r2SCAN+rVV10 shifted to the HSE06 gap run on RbTl3Br8 (C2/m) finished: RI at 589 nm (vibration direction 25° from a) = 2.04, RI at 589 nm (along b) = 2.06, refractive index n for 589 nm light polarised at 26° to the c axis = 2.15
r2SCAN run on Sc10C3Sb4 (I4/mmm) finished: Bader volume averaged over Sc sites = 11.7 Å3, Bader volume averaged over C sites = 17.1 Å3, Bader volume averaged over Sb sites = 40.4 Å3
r2SCAN+rVV10 shifted to the HSE06 gap run on orthorhombic AgBr4Cu2Rb (#23) finished: real part of the refractive index for E ∥ a at 589 nm = 1.99, RI at 589 nm (along b) = 1.94, refractive index n in the crystallographic c direction at λ = 589 nm = 1.93
r2SCAN run on Zr2TiZnC (P4/mmm) finished: average volume per atom = 17.0 A^3/atom
r2SCAN run on cubic N3Y4 (#221) finished: Drude plasma frequency = 3.27 eV, rms electron group velocity at EF = 4.34 ×10⁵ m/s, ρ·λ = 22.2 ×10⁻¹⁶ Ω m²
r2SCAN run on La2TaS6 (P21/c) finished: Bader volume averaged over La sites = 20.3 Å3, Bader volume averaged over Ta sites = 11.7 Å3, Bader volume averaged over S sites = 26.4 Å3
r2SCAN+rVV10 run on Ba2SrSb2 (P4/mbm) finished: Drude plasma frequency = 0.60 eV, rms electron group velocity at EF = 2.95 ×10⁵ m/s, ρ·λ = 426 ×10⁻¹⁶ Ω m², lowest free-carrier plasma energy = 0.37 eV, ωp,max = 0.90 eV, resistivity–mean free path product along the best axis = 205 ×10⁻¹⁶ Ω m²
r2SCAN run on La4IrPt2 (C2/m) finished: D(EF) with spin-orbit interaction = 0.68 per eV per atom, cohesive energy including spin-orbit coupling = 5.51 eV per atom
r2SCAN run on orthorhombic Mg6SrY (#38) finished: average Sr Bader charge = 1.13 e, average Y Bader charge = 1.08 e, average Mg Bader charge = -0.37 e
r2SCAN run on orthorhombic Ni6S5 (#36) finished: Fermi-level density of states = 0.48 per eV per atom
r2SCAN+rVV10 run on triclinic C18H20O2 (#2) finished: me* (DOS) = 7.1 m₀, effective density of states at the conduction band edge at 300 K = 4.8e+20 cm^-3, spacing of the two lowest CBs = 0.03 eV, hole effective mass mh* = 7.5 m₀, m*_DOS,h = 8.5 m₀, effective density of states in the valence band at 300 K = 6.3e+20 cm^-3
r2SCAN run on orthorhombic CdF6KRh (#74) finished: electron m* (∥ b) = 0.72 m₀, effective electron mass in the a direction = 28 m₀, c-axis electron effective mass = 28 m₀